monoclinic Ge3Si3Ta2W (001) surface in C2, 13.2 Å film by r²SCAN+D3(BJ) → density of states within about 0.2 eV of the Fermi energy 0.495 states/eV per atom
Pt5NiGe3 in Amm2, (010) surface, 11.5 Å film by PET-OMat-S (machine-learned potential) → surface energy 1.1 J/m^2
hexagonal Al3RhTa2 in P6_3/mmc, niobium on the tantalum site, 1 in 12 by r²SCAN+SOC (remark: doubtful: it includes the strain energy of another functional's geometry) → substitutional energy -0.1 eV
orthorhombic C3GeSi3Sn (010) surface in Amm2, 10.3 Å film by optPBE-vdW (remark: doubtful) → density of states within about 0.2 eV of the Fermi energy 0.271 states/eV per atom
orthorhombic Mg2O4Si in Cmc2_1, carbon on the oxygen site (site 1 of 4), 1 in 24 by r²SCAN → substitutional energy 8.5 eV
Hf2Ta5MoC6 in P1, neutral Mo-on-Hf antisite (site 2 of 2), 28-atom cell, from the pure elements by HSE06 (remark: doubtful: it includes the strain energy of another functional's geometry) → formation energy E_f 2.3 eV
monoclinic CaCu2O4Sb2Se2 in C2/m, bismuth on the antimony site, 1 in 8 by r²SCAN+D3(BJ) → unit-cell parameter a 5.292 Å, lattice constant b 5.292 Å, length of lattice vector c 13.01 Å, mean distance between the dopant and its 4 nearest neighbours 2.204 Å, relative change in volume per atom 0.564 %
orthorhombic CaIrLa in Pnma by HSE06 → density of states within about 0.4 eV of the Fermi energy 0.423 states/eV per atom
tetragonal Ge2Pd2U in I4/mmm by r²SCAN (remark: not the ground state) → density of states within about 0.2 eV of the Fermi energy 0.955 states/eV per atom, spin polarization around the Fermi energy 31.03 %, largest atomic spin magnetic moment 2.463 μ_B; vs measured: ordered moment 2 μB (ThCr2Si2 type, for U)
trigonal Co2Rh7 in P-31m, neutral rhodium monovacancy (next to 2 Co and 10 Rh), 27-atom cell by r²SCAN (remark: not the ground state) → density of states within about 0.4 eV of the Fermi energy 1.227 states/eV per atom, spin polarization around the Fermi energy -10.57 %, total spin moment m_s of the cell 25.44 μ_B, largest atomic spin magnetic moment 2.288 μ_B
rhombohedral AgPd2RhSc4 (10-10) surface in R-3m, 4.0 Å film by r²SCAN → surface energy 1.5 J/m^2
orthorhombic Li2O in Pnma, phosphorus on the oxygen site, 1 in 16 by BEEF-vdW → total spin moment m_s of the cell 0.999 μ_B, largest atomic spin magnetic moment 0.315 μ_B